HSE06 gives CaGe2S2 in #164 a calculated E_g (direct) of 0.29 eV and a calculated electronic band gap E_g with SOC included of 0.21 eV.
r2SCAN predicts that the CsCl-type MgPd(221) surface has a surface formation energy of 1.37 J/m².
a calculation of effective masses (r2SCAN on HSE06's structure, without spin-orbit coupling) gives luzonite-type InGa3N4 an electron density-of-states effective mass of 0.13 m_0, a DOS effective mass m_d* for holes of 3.77 m_0, a direction-averaged hole mass of 1.12 m_0, a minimum CB to CB+1 separation ΔE_min around the CBM of 2.27 eV, a lightest principal electron mass of 0.14 m_0 and an effective electron mass m_n* in the direction of largest mass of 0.14 m_0.
r2SCAN gives Be2GaGeSiN5 in #4 a G-modulus of 153 GPa and an elastic modulus of 372 GPa.
r2SCAN gives half-Heusler ScPdSb a ΔH_f of -1.14 eV atom⁻¹.
r2SCAN+rVV10 predicts that CsNaLu2Te4 in Cmcm has a magnetic moment of 0.00 Bohr magnetons per atom.
HSE06 predicts that lithium hexafluorostannate in #162 has a calculated band gap E_g of 7.85 eV.
r2SCAN gives Rb4V2O7 in #164 a G-modulus of 10 GPa and an elastic modulus of 25 GPa.
r2SCAN predicts that Ti2TcFe in #225 has a volume of 13.9 Å^3/atom.
r2SCAN predicts that Pd2W2Mo3N3 in #156 has a magnetic moment of 0.00 Bohr magnetons per atom.
r2SCAN, harmonic gives Ru2Nb3O10 in #136 a min ω_opt(Γ) (r2SCAN, < 0 if imaginary) of 61 cm-1, a r2SCAN maximum zone-center phonon frequency without the nonanalytic correction of 819 cm-1, a min. cell-doubling phonon freq. (r2SCAN, imaginary as negative) of -78 cm-1, a largest imaginary phonon frequency (r2SCAN, given as negative, 0 if none) of -78 cm-1 and an ω_max (r2SCAN) of 819 cm-1.
r2SCAN predicts that Zn7Ge(SH)8Cl8 in #1 has an energy of the self-trapped hole level above the valence band maximum of 2.38 eV and an E_ST(h⁺) of 1.05 eV.
HSE06 gives Ba2Sr(O2)3 in #139 a calculated E_g (direct) of 3.98 eV and a calculated electronic band gap E_g with SOC included of 3.97 eV.
r2SCAN gives the FeNiP(30-32) surface in #189 a surface formation energy of 1.47 J/m².
r2SCAN gives the CrSi11O25(100) surface in #3 (no spin) (remark: may be polar) a surface formation energy of 1.34 J/m².
r2SCAN+rVV10 predicts that the (10-17) surface of Sr3Cd2As2Se2 in R-3m has an IP of 3.97 eV.